DFT results

When Zn3Ag5 [Pm] (on the lattice of Au3Ag5) is calculated with PBEsol, the electronic DOS in a window of about ±0.2 eV centered on the Fermi energy is 0.290 states/eV per atom.

We ran TASK on orthorhombic ordered Sr<sub>0.5</sub>Ca<sub>0.5</sub>HfO<sub>3</sub> [Imm2] (remark: doubtful) and found that its orientationally averaged effective hole mass (harmonic average) is 2.032 m_0.

When hexagonal MoRu [P-6m2] (ε_[11-20] = -1%, uniaxial) is calculated with PBEsol, the atomic volume is 14 Å³ per atom.

We ran PBE+U on CuCr2F7 [C2/c] and found that its atomic volume is 14 Å³ per atom.

We ran PBEsol on monoclinic CdMnSSe [Cm] (ε<sub>biax</sub> = -1.5% in the (001) plane, all other strains zero) and found that its total magnetic moment per atom is 1.2 μB/atom.

We ran PBE on Co4HfZrSi4 [C2/m] (+1% biaxial strain in the (100) plane) and found that its atomic volume is 14 Å³ per atom.

When HfWO5 [Pmn21] (at 5 GPa) is calculated with RPBE, the calculated minimum vertical band gap is 0.874 eV.

We ran HSEsol on an isolated sheet of NiO<sub>8</sub>Cl<sub>2</sub> and found that its largest on-site spin moment is 1.747 Bohr magnetons.

We ran LDA on trigonal antimony(III) iodide [P-31m] and found that its compression modulus is 13 GPa.

We ran LDA on VW2CN2 [P3m1] (at 2 GPa) and found that its electronic DOS in a window of about ±0.4 eV centered on the Fermi energy is 0.546 states/eV per atom.

When tetragonal RuCu<sub>2</sub>Al<sub>6</sub> [I4/mmm] (external pressure of 4.5 GPa) is calculated with rev-vdW-DF2, the electronic DOS in a window of about ±0.2 eV centered on the Fermi energy is 0.415 states/eV per atom.

We ran PBE on tetragonal SrZrPd<sub>4</sub>Ga<sub>4</sub> [P4mm] (biaxial ε<sub>∥</sub> = -1.5%, (001) plane) and found that its lattice parameter a is 4.121 Å, its c is 11.03 Å, its ρ is 7.835 g/cc, its mean nearest-neighbor separation is 2.621 Å, its minimum first-shell coordination distance d<sub>min</sub> of Sr is 3.180 Å and its longest Sr–neighbour distance in the first coordination sphere is 3.560 Å.

When SnGe [F-43m] is calculated with r2SCAN, the Vickers hardness H<sub>V</sub> from an empirical formula is 5.440 GPa, the isotropic aggregate V<sub>P</sub> is 4.333 km/s, the polycrystalline transverse sound velocity is 2.555 km/s and the Debye temperature from elastic wave velocities is 275.0 K.

We ran PBEsol on tetragonal CeAg2P2 [P4/nmm, No. 129] and found that its formation enthalpy is -0.4 eV/atom.

When monoclinic ordered Sn<sub>1.5</sub>Ge<sub>0.5</sub>C [Cm] is calculated with r2SCAN, the Sn-site bond distance averaged over the first neighbor shell is 2.253 Å.

We ran SevenNet-0 (machine-learned potential) on rhombohedral GaAlO<sub>3</sub> [R-3] (R-3 atomic arrangement with 38% mixed pairs) and found that its formation enthalpy is -2.4 eV/atom.

We ran PBEsol on trigonal InGa<sub>3</sub>N<sub>3</sub>As [P3m1] and found that its calculated E<sub>g</sub> is 0.0 eV.

We ran PBEsol on AuCu3 [Pm-3m] (on the lattice of AuAg3) and found that its electronic DOS in a window of about ±0.2 eV centered on the Fermi energy is 0.339 states/eV per atom, its Hill-averaged shear modulus G<sub>H</sub> is 14.89 GPa, its aggregate Young's modulus Y (VRH) is 37.26 GPa, its elastic tensor component C<sub>11</sub> is 40.90 GPa, its elastic tensor component C<sub>12</sub> is 16.95 GPa and its elastic tensor component C<sub>44</sub> is 17.23 GPa. Measurements on unstrained AuCu3 (fcc, Fm-3m) find a Young's modulus of 114.74 GPa (polycrystal).

We ran PBEsol on tetragonal SnZnSe<sub>2</sub> [I4/mcm] and found that its electronic DOS in a window of about ±0.4 eV centered on the Fermi energy is 0.406 states/eV per atom.

We ran TPSS on trigonal SnReTe<sub>4</sub> [P3m1] and found that its calculated E<sub>g</sub> is 0.0 eV.

When Co3NiSi4 [P21] is calculated with PBE+rVV10L, the calculated E<sub>g</sub> is 0.0 eV.

When rhombohedral HgZrH<sub>6</sub> [R-3m] is calculated with PBE (remark: doubtful: it includes the strain energy of another functional's geometry), the formation enthalpy is 0.1 eV/atom.

We ran PBE on CoPtGeSi [Pm] and found that its electronic DOS in a window of about ±0.2 eV centered on the Fermi energy is 0.226 states/eV per atom.

When cubic PbSrSn<sub>2</sub>O<sub>6</sub> [Fm-3m] is calculated with PW91, the softest optical mode frequency at q = 0 (negative if unstable) is -184.8 cm^-1.

We ran PBE on orthorhombic MgPb<sub>2</sub>S<sub>2</sub>Se [Immm] (biaxial ε<sub>∥</sub> = -1.2%, (001) plane) (remark: doubtful) and found that its mean electronic dielectric constant ε<sub>∞</sub> is 11.85 and its directionally averaged long-wavelength refractive index is 3.442.

When monoclinic In<sub>6</sub>PAs<sub>5</sub> [Cm] is calculated with AM05 (remark: doubtful: it includes the strain energy of another functional's geometry), the formation enthalpy is -0.2 eV/atom.

We ran PBE on GeSiO4 [P63] (remark: without LO-TO splitting) and found that its highest phonon wavenumber at q = 0 (without LO–TO splitting) is 1154 cm^-1.

When B2 LuIr [Pm-3m] (biaxial ε<sub>∥</sub> = -0.5%, (001) plane) is calculated with WC (remark: doubtful), the electronic DOS in a window of about ±0.2 eV centered on the Fermi energy is 0.219 states/eV per atom and the Fermi-surface average of v<sub>F</sub> is 2.390 10⁵ m/s.

We ran MACE-MPA-0 (machine-learned potential) on orthorhombic GaTa [Cmmm] (ε_[010] = +1.5%, uniaxial) and found that its strain energy per atom is 0.576 meV atom⁻¹ and its axial stress under uniaxial loading (tensile positive) is 0.800 GPa.

When rhombohedral AlBiO<sub>3</sub> [R-3] (biaxial ε<sub>∥</sub> = +1.2%, (0001) plane) is calculated with r2SCAN+D4, the calculated E<sub>g</sub> is 3.4 eV.

When orthorhombic MgCoAu [Amm2] is calculated with SevenNet-0 (machine-learned potential), the Hill-averaged shear modulus G<sub>H</sub> is 24.51 GPa and the aggregate Young's modulus Y (VRH) is 67.50 GPa.

We ran LDA on Pb2Sn2S3Se [R3m] and found that its atomic volume is 24 Å³ per atom.